Computed values

formula, system, method, remark, system potential energy measured from that of the unperturbed target and the free projectile [eV]
bare monoclinic HfO2(-111), "one impact of a neutral 25 eV Kr atom, incident along the normal, on a line that passes 0.80 Å from O 1.2 Å below the top and 1.59 Å from Hf 1.2 Å below the top, slab at 0 K, at the moment of the greatest force on the projectile", r2SCAN+rVV10 on r2SCAN geometries, "not checked against measurements; one trajectory, not a mean", 12.03
"initially bare TiN(100), after 2.8 exchanges per nm² of N for 3 Cl", "one impact of a neutral 25 eV Ar atom, incident along the normal, aimed at a point 0.1 Å from the highest Ti atom, on a line that passes 0.10 Å from Ti at the top and 0.09 Å from N 1.9 Å below the top, slab at 0 K, at the moment of the greatest force on the projectile", PBEsol on r2SCAN geometries, "not checked against measurements; one trajectory, not a mean", 15.10
(100)-oriented Ge slab with a 2×1 reconstruction and every dimer atom singly terminated by Cl, "one impact of a neutral 25 eV Ar atom, θi = 0°, b = 0.71 Å from Ge at −2.6 Å and 1.29 Å from Ge at −4.0 Å relative to the top, T_slab = 0 K, at max force on the projectile", r2SCAN+rVV10 on r2SCAN geometries, "not checked against measurements; one trajectory, not a mean", 17.43
clean Mo(110), "one impact of a neutral 50 eV Ar atom, configuration of maximum force on the projectile, approach at 75° from perpendicular, extrapolated incoming path passing two first-layer Mo atoms at 1.83 and 1.43 Å, target temperature 0 K", RPBE on r2SCAN geometries, "not checked against measurements; one trajectory, not a mean", 4.32
α-quartz SiO2(0001) with 9.7 geminal silanols per nm² and an OH-for-F exchange density of 9.7 nm⁻², "one impact of a neutral 25 eV Ar atom, perpendicular incidence, target point 0.1 Å from the highest Si, line 0.91 Å from F lying 1.3 Å above the top and 0.10 Å from Si lying at the top, substrate at 0 K, snapshot at the projectile's force maximum", r2SCAN+rVV10 on r2SCAN geometries, "not checked against measurements; one trajectory, not a mean", 6.66
initially bare W(110) after adding 7.1 Cl per nm², "one impact of a neutral 25 eV Ar atom, incident along the surface normal, on a trajectory passing 1.48 Å from the Cl atom 1.9 Å above the top and 0.57 Å from the W atom at the top, substrate at 0 K, at the moment of maximum force on the projectile", RPBE on r2SCAN geometries, "not checked against measurements; one trajectory, not a mean", 13.11
Si(110) with a monolayer of H in on-top sites (one per top-layer Si), "one impact of a neutral 25 eV Ar atom, perpendicular incidence, target point 0.1 Å from the highest Si, line 0.91 Å from H lying 1.2 Å above the top and 0.10 Å from Si lying at the top, substrate at 0 K, snapshot at the projectile's force maximum", RPBE on r2SCAN geometries, "not checked against measurements; one trajectory, not a mean", 13.08
clean amorphous InGaZnO4 surface, "one impact of a neutral 5 eV H atom, perpendicular impact, aimed 0.86 Å laterally from an O atom 2.0 Å beneath the top and 1.02 Å from a Zn atom 2.0 Å beneath the top, 0 K slab, at the instant of greatest force on the projectile", HSE06 on r2SCAN geometries, "not checked against measurements; one trajectory, not a mean; a learned potential made the glass", 4.64
pristine (100)-oriented Si0.5Ge0.5 surface with p(2×2)-ordered asymmetric dimers, "one impact of a neutral 50 eV Ar atom, incident along the normal, aimed at a point 0.1 Å from the highest atom, which is Ge, on a line that passes 0.09 Å from Ge at the top and 1.84 Å from Ge 1.7 Å below the top, slab at 0 K, at the moment of the greatest force on the projectile", r2SCAN, "not checked against measurements; one trajectory, not a mean", 31.35
free-standing SLG, "one impact of a neutral 5 eV Cl atom, normal incidence, impact line 1.10 Å from one top C atom and 1.11 Å from another top C atom, slab at 0 K, at peak force on the projectile", r2SCAN+rVV10 on r2SCAN geometries, "not checked against measurements; one trajectory, not a mean", 2.96
clean amorphous Al2O3 surface, "one impact of a neutral 35 eV Ar atom, incident along the normal, aimed at a point 0.1 Å from the highest Al atom, on a line that passes 0.10 Å from Al 0.5 Å below the top and 1.69 Å from O at the top, slab at 0 K, at the moment of the greatest force on the projectile", r2SCAN, "not checked against measurements; one trajectory, not a mean; a learned potential made the glass", 17.67
WSe2 in the monolayer limit, "one impact of a neutral 35 eV Ar atom, incident normally, aim point 0.1 Å from the uppermost atom, Se, path passing top-level Se at 0.10 Å and W 1.7 Å below the top at 1.81 Å, slab at 0 K, at the instant the projectile feels the largest force", PBEsol on r2SCAN geometries, "not checked against measurements; one trajectory, not a mean", 22.80
rearranged form of amorphous Si3N4 with F and NH, "one impact of a neutral 50 eV Ar atom, incident at 55° from the normal, on a line that passes 0.90 Å from H 0.7 Å above the top and 0.89 Å from N at the top, slab at 0 K, at the moment of the greatest force on the projectile", PBEsol on r2SCAN geometries, "not checked against measurements; one trajectory, not a mean; a learned potential made the glass", 13.20